Calculated properties

| compound | symmetry | case | functional | remark | result | measured |
|---|---|---|---|---|---|---|
| orthorhombic Ga5P4As | Imm2 | - | MACE-MPA-0 (machine-learned potential) | - | lowest optical phonon at the zone centre (negative if imaginary) 74.38 cm⁻¹ | - |
| trigonal MoTiC (11-20) | P3m1 | 7.5 Å film | LDA | - | density of states within about 0.2 eV of the Fermi level 0.785 states/eV per atom | - |
| WNbS4 | - | neutral W_Nb center in a sheet, 36-atom cell | PBE | - | height between the outermost atoms 3.126 Å; mean outward shift of the defect site's first shell of neighbours -0.045 Å; largest shift of a host atom 0.054 Å | - |
| WMoSe4 | Pmmn | Bi substituting for Se (next to 2 Mo and 1 W), 6.25% Bi | LDA | doubtful | net spin moment of the cell 0.001 μB; largest spin moment on one atom 0.002 μB | - |
| trigonal InScN2 | P3m1 | O_N center (site 4 of 6), 1 in 18 | HSE06 | doubtful: the moment doesn't fit the electron count, so bands are partly filled on this k-mesh | calculated widest gap near the Fermi level 2.144 eV; calculated gap between filled and empty levels 0.000 eV; net spin moment of the cell 0.778 μB; largest spin moment on one atom 0.059 μB | - |
| cuprostibite (Cu2Sb) | - | Ni_Cu center (12-fold site), under -1.5% of biaxial strain in the (001) plane, 1 in 16 | r2SCAN+rVV10 | - | density of states within about 0.4 eV of the Fermi level 0.309 states/eV per atom | - |
| beta-cristobalite SiO2 | I-42d | Ga_Si center, under +1% of biaxial strain in the (001) plane, 1 in 8 | LDA | - | net spin moment of the cell 1 μB; largest spin moment on one atom 0.122 μB | - |
| monoclinic GeSiN2O | Cm | P_O center (next to 2 Si), 1 in 6 | vdW-DF2 | - | net spin moment of the cell 1 μB; largest spin moment on one atom 0.676 μB | - |
| rhombohedral LaGaO3 | R-3c | - | MACE-MPA-0 (machine-learned potential) | - | formation energy -2.84 eV/atom | - |
| monoclinic AlInPAs (010) | Pm | 18.4 Å film | PBE0@PBE | - | ionization potential 5.93 eV | - |
| alpha-V2O5 | Pmmn | (010) surface, 17.5 Å film | LDA | - | electron affinity 6.05 eV | V2O5 (Pmmn): electron affinity = 6.46 eV |
| Si-II (001) | - | 7.9 Å film | WC | - | density of states within about 0.4 eV of the Fermi level 0.411 states/eV per atom | - |
| FeB-type TiSi | Pnma | - | PBE+D2 | - | density of states within about 0.2 eV of the Fermi level 0.313 states/eV per atom | - |
| rhombohedral AlGa3P3As | R3m | neutral V_P center (site 3 of 3), 32-atom cell, from the pure elements | PBEsol | - | formation energy 3.22 eV | - |
| trigonal SnGe5Si2 | P3m1 | neutral V_Ge center (site 4 of 5), 32-atom cell, from the pure elements | PBE | - | formation energy 2.06 eV | - |
| hexagonal MoWN2 | P63/mmc | C_N center, 1 in 16 | PBEsol | doubtful: it includes the strain energy of another functional's geometry | substitution energy 0.66 eV | - |